SrScO2 (space group C2/m); DFT-r2SCAN; volume per atom: 18.5 Å3/atom
Ba₂NiAs₂ (space group P2₁/c, No. 14); DFT-r2SCAN; magnetization M: 0.00 μB per atom
Zr3Co (space group Cmcm); DFT-PBEsol; rigidity modulus: 37 GPa; Young's modulus (Y): 99 GPa
VCrCo₂Si₂ (space group P6̄2m, No. 189); r2SCAN+DMFT at 600 K with a fixed double counting; spectral weight on magnetic ions normalised to the total at the poorer edge of the DMFT energy gap, assigned 0 if there is no gap or a broad band sets it: 0.00 %
Pt₂GaB₂ (space group P2₁, No. 4); DFT-r2SCAN; magnetization M: 0.00 μB per atom
ZnTiN₂ (space group I4̄2d, No. 122); DFT-r2SCAN; volume per atom: 11.9 Å3/atom
LaThCo4B4 (space group F222); DFT-r2SCAN; compression modulus: 180 GPa
Ge₂TcO₆ (space group P3̄1m, No. 162); DFT-r2SCAN; ρ: 6.38 g/cm3; energy above the lowest-energy combination of other phases: 55 meV/atom; E_coh per atom: 5.16 eV atom⁻¹
Ti₃NbP₅ (space group P2₁/m, No. 11); r2SCAN+rVV10; formation energy from the elements: -1.07 eV atom⁻¹
LiNiRuO4 (space group Imma); r2SCAN+U; compression modulus: 111 GPa
CdFe₄V₂O₁₂ (space group R3m, No. 160); DFT-HSE06; formation energy from the elements: -1.90 eV atom⁻¹
NbOF (space group P2₁/c, No. 14); DFT-r2SCAN; ρ: 5.48 g/cm3; energy above the lowest-energy combination of other phases: 110 meV/atom; E_coh per atom: 6.12 eV atom⁻¹